Compound  Symmetry  Case  Method  Remark  Result
Pt3Bi4Te2  P31m  Br substituting for Te, 1 in 6  HSE  -  substitution energy 0.39 eV
orthorhombic Ag₂PdO₂  Immm  -  SevenNet-0 (machine-learned potential)  -  formation energy per atom -0.22 eV per atom
trigonal PdAuIn₂  P-3m1  -  HSE  -  DOS within ~0.2 eV of E_F 0.355 states/eV per atom; avg. Fermi velocity v_F 10.80 10⁵ m/s
Cr3GaC  Cmcm  neutral Ga vacancy, 30-atom cell  r²SCAN  doubtful  DOS within ~0.4 eV of E_F 0.770 states/eV per atom; spin polarization around the Fermi energy 15.92 %; total spin moment per cell 10.06 Bohr magnetons; largest on-site spin moment 2.378 Bohr magnetons
(11-20) rhombohedral FrCrSe₂ surface  R3m  3.9 Å film  revTPSS  -  net magnetization 0.75 μ_B/atom
InSb  P3m1  S substituting for Sb, 1 in 18  r²SCAN  doubtful  substitution energy -0.22 eV
orthorhombic Mg₄Ag₂InGaS₈  Amm2  -  HSE  doubtful: two programs disagree under PBEsol  average distance from Ga to its 4 nearest neighbors 2.297 Å
orthorhombic Nb₁₄WRh  Cmmm  neutral antisite tungsten on the niobium sublattice (W_Nb) (site 3 of 6), 32-atom cell, from the pure elements  PET-OMat-S (machine-learned potential)  -  formation enthalpy -0.01 eV
tetragonal VCu₂  I4/mmm  -  AM05  -  DOS within ~0.2 eV of E_F 0.843 states/eV per atom; avg. Fermi velocity v_F 4.008 10⁵ m/s
trigonal TiPt₄S₃Se₇  P3m1  arsenic on the sulfur site (As_S) (site 1 of 3), 1 in 9  r2SCAN+D3(BJ)  -  unit cell dimension a 3.655 Å; lattice parameter c 26.77 Å; ⟨d_NN⟩ (dopant site, 3-fold coordination) 2.470 Å; per-atom volume change ΔV/V_0 -0.496 %
UPd2Ge2  I4/mmm  (100) surface, 8.2 Å film  GGA-PBEsol  not the ground state  theoretical energy gap 0.00 eV
RuIrCu  -  slab model of the (101) surface, about 10 Å thick  v2-sregTM  -  vacuum work function 4.76 eV